the gas-phase dissociative ionization e⁻ + AlH(vinyl) → Al(vinyl)⁺ + H + 2 e⁻ by r2SCAN-D4//ωB97X-D3(BJ) (remark: not checked against measurements) → Eth (thermochemical, 0 K) 9.79 eV
surface-bound CN on the (211) facet of rhodium, surface cell area 1.07 nm² by r2SCAN+rVV10//rev-vdW-DF2 (remark: the slab's lower magnetic state isn't used) → ΔEf per adsorbate at θ = 0.9 nm⁻² (ref. CH4(g), NH3(g), H2(g)) 1.29 eV, ΔEf per adsorbate at θ = 2.8 nm⁻² (ref. CH4(g), NH3(g), H2(g)) 1.33 eV, ΔEf per adsorbate at θ = 3.7 nm⁻² (ref. CH4(g), NH3(g), H2(g)) 1.57 eV, ΔEf per adsorbate at θ = 5.6 nm⁻² (ref. CH4(g), NH3(g), H2(g)) 1.93 eV, ΔEf per adsorbate at θ = 7.5 nm⁻² (ref. CH4(g), NH3(g), H2(g)) 2.18 eV, ΔEf per adsorbate at θ = 8.4 nm⁻² (ref. CH4(g), NH3(g), H2(g)) 2.31 eV
atomic Cl adsorbed on Ni/Si-terminated NiSi(111) precovered with 1.9 (Cp) per nm², surface cell area 1.54 nm² by rev-vdW-DF2 → d_min(Cl–Si), adsorbate Cl to surface Si 2.13 Å
extra Cu atom in porous OSG (SiCOH) with CH3:Si = 2:3, charge state 0, averaged over cells by r²SCAN (remark: not checked against measurements; the glass is a bond-switching model) → barrier for 10 Å migration out of its deepest site 0.23 eV
gas-phase reaction AsH2(NHMe) → AsH3 + HN=CH2 by ωB97M-V//PBE0-D3(BJ) (remark: not checked against measurements) → ΔH^‡(298 K), single step 279.7 kJ/mol, Gibbs free energy of activation at 298 K and 1 bar (one step) 281 kJ/mol, Gibbs free energy of activation at 500 K and 1 bar (one step) 283 kJ/mol, Gibbs free energy of activation at 700 K and 1 bar (one step) 284 kJ/mol
Ge (space group Fd-3m), B on Ge's site at the coherent twin boundary on (111), charge 0, with its carrier, as in a heavily doped crystal by r2SCAN (VASP) → defect relaxation volume away from the fault, in the bulk-like region -22.3 Å3
SiO2/GaN (polar faces), Ga atom (bonded to 3 N at 1.87 to 1.89 Å; 2.3 Å from the defect's centre; 1.0 Å into the GaN from the interface at the Ga face (0001) of GaN) at an O vacancy (charge +2; 1.2 Å into the amorphous SiO2 from the interface at the Ga face (0001) of GaN) in a stack by PBEsol ΔSCF on HSE06 geometries (remark: atoms' shifts narrowly missed their lab check; one small model of the interface; atoms move off their sites) → Ga 2p CLS vs. the mean BE in the defect-free GaN interior 1.59 eV, initial-state Ga 2p CLS vs. the mean line of the defect-free GaN interior 1.61 eV, core-hole relaxation part of the Ga 2p chemical shift with respect to the mean line inside the defect-free GaN -0.02 eV
gaseous RhBr, name: rhodium monobromide by r2SCAN-D4//ωB97X-D3(BJ) (remark: not checked against measurements; includes a large, rough spin-orbit shift) → vertical ionisation energy (VIE) 8.59 eV, adiabatic ionisation potential (AIP) 8.55 eV
melt-quenched amorphous InGaZnO4 (quench rate 3 K/ps), Ga atom (with a share of the trapped electrons; neighbours O at 1.87, 1.89 and 1.93 Å; nearest metal In at 2.67 Å; 3.57 Å from the defect) at interstitial H (charge -1; as a hydroxyl; nearest metals Ga at 2.4 Å, In at 2.5 Å, Zn at 2.6 Å, In at 2.6 Å and Ga at 3.5 Å) by r²SCAN (remark: such values missed their lab check; a learned potential made the glass; metals trap two of the electrons, and in HSE06 such forms are almost never as stable as charge +1; includes a lasting rearrangement of the glass) → ⁷¹Ga NMR quadrupolar coupling parameter C_Q 15.6 MHz, EFG tensor asymmetry 0.64
amorphous In-Ga oxide (In:Ga = 3:1), O atom (bonded to 2 In and 2 Ga; 3.33 Å from the defect) at an O vacancy (charge 0; the missing O was bonded to 3 In and 1 Ga; nearest metals Ga at 1.5 Å, In at 1.8 Å, In at 2.4 Å, In at 3.3 Å and Ga at 3.3 Å) by r²SCAN (remark: such values missed their lab check; a learned potential made the glass; the sign means little, as η is near 1) → C_Q (e²qQ/h) of ¹⁷O -2.57 MHz, EFG tensor asymmetry 0.92
the reaction SiO* → O* + Si* on Co/Si-terminated CoSi(100) by RPBE//rev-vdW-DF2 (remark: the top lies below the separated reactants or products) → activation energy (Ea) relative to the adsorbed reactant state 0.49 eV, TS energy vs. gas-phase reactant -1.47 eV
a-InGaZnO (In:Ga:Zn = 5:1:3), non-defective by HSE06 on r2SCAN geometries (remark: such values missed their lab check, which had only other elements; a learned potential made the glass) → ¹¹⁵In C_Q magnitude averaged over sites and over 4 quenched models 206 MHz, mean absolute ¹¹⁵In quadrupolar coupling constant C_Q (minimum of 4 quenched samples) 187 MHz, average magnitude of the ¹¹⁵In quadrupole coupling constant C_Q, highest of 4 melt-quenched structures 218 MHz, scatter (1σ) of the mean size of the quadrupole coupling C_Q of ¹¹⁵In (over 4 quenched samples) 13 MHz
α-Ga2O3, Na on the Ga site (NaGa), charge state -2, free-carrier scattering neglected, defect concentration 1 × 10²⁰ cm⁻³ by HSE06 (partly with r2SCAN force constants) + T-matrix and Boltzmann transport (remark: the same calculation in r2SCAN missed its lab check on dopants that give free carriers) → average defect scattering rate of 1.5 THz phonons from mass contrast alone 0.10 ns⁻¹, average defect scattering rate of 2 THz phonons from mass contrast alone 0.34 ns⁻¹, average defect scattering rate of 3 THz phonons from mass contrast alone 1.9 ns⁻¹, average defect scattering rate of 4 THz phonons from mass contrast alone 9.0 ns⁻¹, average defect scattering rate of 6 THz phonons from mass contrast alone 38 ns⁻¹, average defect scattering rate of 8 THz phonons from mass contrast alone 47 ns⁻¹
aqueous oxidation of the Si-Si bond of SiF-Si at a corner of a ten-atom cage cut from silicon and capped with H, as on a (111) face (a cluster model of silicon) by HO2⁻, microsolvated by 3 additional H2O, c(etchant) = 1 mol/L, oxidation in multiple steps by r2SCAN-D4/SMD//B3LYP-D4 (remark: this method missed its lab check) → free energy of activation ΔG_act (25 °C, max. rise from reactants or any prior minimum, even off-path) 61.3 kJ/mol, decadic logarithm of the Eyring–Polanyi rate per bond in s⁻¹ at 25 °C with etchant at 1 mol dm⁻³ 2.1
c-Si, Al–O complex (Al(Si)–O(i)), charge -1, atom: O with 1 Si at 1.59 Å and 1 Al at 1.69 Å, part of the defect by PBEsol ΔSCF on r2SCAN geometries (remark: such values missed their lab check; one k-point can split like atoms by about 0.3 eV) → O 1s BE shift referenced to the O_i defect with charge 0 -1.29 eV
Dy-doped wurtzite AlN with Dy on 4.17% of cation sites, cell and ions relaxed to zero stress, single Al46Dy2N48 SQS cell by PBEsol (remark: the same calculation in r2SCAN+rVV10 missed its lab check) → ε∞,⊥ 4.71, high-frequency relative permittivity ε∞ along c 4.92